Simulation summary

monoclinic LaTaO4, -1.5% uniaxial strain along [100] | GGA-PBEsol | calculated energy band gap: 3.4 eV